First-principles data

[PBEsol + Boltzmann transport with a constant mean free path] Au4Al (P2_13), r2SCAN-relaxed structure (remark: the same calculation in r2SCAN missed its lab check; the mean Hall coefficient's sign depends on the scattering that is assumed): low-field Hall coefficient R_0 at T = 295 K = 1.09 ×10⁻¹⁰ m³/C
[ωB97M(2)//PBE0-D3(BJ)] gas-phase reaction Sb(OEt)3 + H2O → Sb(OH)(OEt)2 + EtOH (remark: not checked against measurements; the barrier from the reactants' complex may be much higher): single-step enthalpy barrier at 298 K from separated reactants = 42.1 kJ mol⁻¹
[rev-vdW-DF2] an adlayer of hfac on Ir(111), 1.61 nm² cell, hfac: hexafluoroacetylacetonate (remark: lies above a mixture of thinner and denser layers in rev-vdW-DF2): electron work function at a surface coverage of 1.2 nm⁻² = 6.06 eV, Δq_Bader per adsorbate (mean, negative for electron gain) at 1.2 nm⁻² = -0.82 e
[r²SCAN] low-density a-InGaZnO4 model with ρ = 4.75 g·cm⁻³, In atom (neighbours O at 2.04, 2.13, 2.18, 2.29 and 2.34 Å; H at 1.97 Å; nearest metal Ga at 3.04 Å; 1.97 Å from the defect) at an O vacancy holding one H (charge 0; as H on metal; the missing O was bonded to 2 In and 1 Zn; nearest metals Zn at 1.7 Å, In at 2.3 Å, In at 2.4 Å, Ga at 3.2 Å and Ga at 3.7 Å) (remark: not checked against measurements; a learned potential made the glass; this method's Ga and In couplings were 30 to 70% too small in two measured radicals; the isotropic part lacks core polarization; this form is never the stable one in HSE06): ¹¹⁵In isotropic hyperfine coupling constant = 303 MHz, ¹¹⁵In hyperfine interaction along the principal axis of weakest coupling = 287 MHz, A_mid(¹¹⁵In) (hyperfine principal value of intermediate magnitude) = 289 MHz, ¹¹⁵In hyperfine coupling tensor principal component (largest in magnitude) = 332 MHz
[one-shot HSE06 on r2SCAN+rVV10 orbitals and geometries] unsupported (01-12) slab of corundum-type α-Al2O3 (space group R-3c) containing 8 cation layers, orientation given for a 4.8 × 4.8 × 13.0 Å bulk cell, each surface carrying 2 adsorbed H2O per 24 Å² (remark: not checked against measurements; sensitive to the arrangement of H): IP − IP_bare (each from the bulk valence band edge and averaged over both faces) = -0.51 eV
[r²SCAN] amorphous In-Ga-Zn oxide (In:Ga:Zn = 1:2:1), Ga atom (bonded to 5 O; 3.77 Å from the defect) at an O vacancy (charge 0; the missing O was bonded to 1 In, 2 Ga and 1 Zn; nearest metals Ga at 1.6 Å, In at 1.7 Å, Ga at 2.5 Å, Zn at 2.6 Å and In at 3.8 Å) (remark: such values missed their lab check; a learned potential made the glass): ⁷¹Ga NMR quadrupolar coupling parameter C_Q = -13.7 MHz, EFG asymmetry parameter η = 0.58
[r²SCAN] LiNbO3 (R3c), LiNbO3-type structure, in uniaxial strain normal to (11-20), lateral lattice held: stored elastic energy at 1.2% elongation = 0.8 meV atom⁻¹, stored elastic energy at 3% elongation = 5.3 meV atom⁻¹, stored elastic energy at 6% elongation = 20.0 meV atom⁻¹, stored elastic energy at 7.5% elongation = 29.8 meV atom⁻¹, stored elastic energy at 8.1% elongation = 33.7 meV atom⁻¹, stored elastic energy at 9% elongation = 40.0 meV atom⁻¹
[PBEsol ΔSCF on r2SCAN+rVV10 geometries] Ru(0001) with a quarter monolayer of atomic oxygen adsorbed at hcp hollows in a (2×2) arrangement, N atom (bonded to 2 C, and to Ru of the surface) of intact adsorbed imidazole, 0.99 nm⁻² coverage (remark: not checked against measurements): core-level N 1s binding-energy shift (relative to N bonded to 2 C in gaseous imidazole, after adding the adsorbate-free surface's work function) = 0.42 eV
[r2SCAN+rVV10] one Co atom on suspended single-layer 1T-PtS2 with a closest-spaced pair of V_S, one per face (remark: this method missed its lab check; the saddle is unconfirmed; the empty opening is metastable): energy at the penetration transition state, referenced to the free atom = -3.44 eV, energy at the through-sheet saddle point with respect to bulk cobalt = 1.45 eV, transition-state energy for passing through the sheet, relative to an adatom on the pristine sheet = -1.04 eV
[transition-state theory on HSE06-D3(BJ)//r2SCAN+rVV10] amorphous HfO2 surface bearing 6.7 OH groups per nm², tetrakis(tert-butoxo)hafnium adsorbed on a full inhibitor layer of aniline (bound by aniline + OH* → C6H6N* + H2O; 4.2 per nm²), in-plane cell area 1.19 nm² (remark: not checked against measurements; crowded by its periodic images; one patch of a glass that a learned potential made; with estimated vibrations): Arrhenius E_des for intact molecular desorption at 250 °C = 0.97 eV, common logarithm of k_des in s⁻¹ for the molecularly adsorbed species leaving intact at 150 °C = 9.2, common logarithm of k_des in s⁻¹ for the molecularly adsorbed species leaving intact at 250 °C = 11.5, common logarithm of k_des in s⁻¹ for the molecularly adsorbed species leaving intact at 350 °C = 13.0
[ωB97M-V/SMD//B3LYP-D4 with 12 explicit outer waters plus a DLPNO-CCSD(T) correction found without them] reaction [HfF(H2O)7]³⁺ + F⁻ ⇌ [HfF2(H2O)6]²⁺ + H2O in aqueous solution (remark: the same calculation in ωB97M-V/SMD missed its lab check; the method's mean absolute error on like measurements is 2.3 log units): log K for binding at 25 °C = 7.9
[harmonic transition-state theory on rev-vdW-DF2] CH3N(a) → CH3(a) + N(a) on the Rh(111) facet (remark: this method missed its lab check on barriers): log10 of the forward rate constant in s⁻¹ at 200 °C = -3.1, log10 of the forward rate constant in s⁻¹ at 300 °C = -0.2, log10 of the forward rate constant in s⁻¹ at 400 °C = 1.8, log10 of the reverse rate constant in s⁻¹ at 300 °C, per site at unit coverages = 1.6
[r2SCAN + a Boltzmann size-effect model] CrB-type ScSi (Cmcm), (010) top surface, current in that plane and perpendicular to [001], single crystal with fully diffuse surfaces (remark: not checked against measurements; its bulk resistivity comes from a calculation that missed its lab check): square-wire resistivity at 295 K and 5 nm linewidth = 153 uOhm cm, square-wire resistivity at 295 K and 10 nm linewidth = 99.2 uOhm cm, square-wire resistivity at 295 K and 20 nm linewidth = 72.3 uOhm cm
[r2SCAN+rVV10//rev-vdW-DF2] the reaction Mo((CH3)3CN)2(N(CH3)2)2* → Mo((CH3)3CN)2(N(CH3)2)* + N(CH3)2* on Mo(110) precovered with 9.1 NH per nm², 1.75 nm² cell (remark: the same calculation in rev-vdW-DF2 missed its lab check on clean surfaces' barriers; it may split as it lands; the layer rearranges into a higher form than its reference, and a lower one may exist): activation energy from the adsorbed reactant = 0.48 eV
[r2SCAN with HSE06 band edges] cubic Y2O3 (Ia-3), interstitial Zn, with the pure elements as reservoirs (remark: a lower state may be missing; not checked against measurements): formation energy ΔE_f with the Fermi level at the center of the bandgap = 1.80 eV, ground-state defect charge for E_F − E_V = E_g/2 = 2 e
[transition-state theory on HSE06-D3(BJ)//r2SCAN+rVV10] a-Si3N4 surface at coverages of 4.3 nm⁻² for F and 4.3 nm⁻² for NH, reaction N-H* + SiMe3(NMe2) → N-SiMe3* + HNMe2 (SiMe3(NMe2) = (dimethylamino)trimethylsilane), 1.16 nm² surface unit cell, gas-phase pressure of 10 Pa (remark: r2SCAN+rVV10 missed its lab check on sticking probabilities; its edge-sharing tetrahedra may be unusually reactive; one patch of a glass that a learned potential made; the slab has a lower form): log10 of the net rate per site in s⁻¹ at 150 °C, for this reaction in the absence of competing ones = -7.6, log10 of the net rate per site in s⁻¹ at 250 °C, for this reaction in the absence of competing ones = -6.6, log10 of the net rate per site in s⁻¹ at 350 °C, for this reaction in the absence of competing ones = -5.8, log10 of the net rate per site in s⁻¹ at 450 °C, for this reaction in the absence of competing ones = -5.3